DFT results

NaY<sub>2</sub>Au<sub>4</sub> (space group I4/mmm) by r2SCAN -> heat of formation -0.73 eV per atom
Ca3Y4F18 (space group I-43m) by r2SCAN -> heat of formation -4.33 eV per atom